{"formula": "Hf6VZn5", "sg": "Cmmm", "xc": "DFT-PBEsol", "lowest optical phonon at the zone centre (negative if imaginary) [cm⁻¹]": 39.48}
{"formula": "Ta₄AuSiC₂", "sg": "No. 187", "case": "neutral vacancy on the Au sublattice, calculated in a cell of 32 atoms", "xc": "DFT-r2SCAN", "mean outward shift of the defect site's first shell of neighbours [Å]": -0.018, "largest shift of a host atom [Å]": 0.066}
{"formula": "ZrIrPt2", "sg": "P4/mmm", "case": "Hf substituting for Zr, 1 in 8", "xc": "DFT-HSE06", "substitution energy [eV]": -0.1}
{"formula": "Pd₇BiAs₂", "sg": "No. 69", "xc": "DFT-r2SCAN", "lattice constant a [Å]": 5.673, "lattice constant b [Å]": 5.988, "lattice constant c [Å]": 20.03}
{"formula": "HfZrIBr3Cl2", "sg": "P1", "xc": "r²SCAN+D3(BJ)", "density [g/cm³]": 4.709, "mean distance to the nearest neighbour [Å]": 2.616, "lattice constant a [Å]": 6.183, "lattice constant b [Å]": 6.718, "lattice constant c [Å]": 6.745, "mean distance from I to its 2 nearest neighbours [Å]": 2.854}
{"formula": "calcium metagermanate", "sg": "No. 148", "xc": "DFT-HSE06", "computed smallest direct gap [eV]": 6.097}
{"formula": "purple plague (AuAl2)", "sg": "Fm-3m", "case": "Li substituting for Al, 1 in 32", "xc": "vdW-DF3-opt1", "remark": "doubtful", "density of states within about 0.4 eV of the Fermi level [states/eV per atom]": 0.350}
{"formula": "RuGa₂ (001) surface", "sg": "No. 70", "case": "film thickness 10.8 Å", "xc": "r²SCAN+D3(BJ)-ATM", "work function [eV]": 4.4}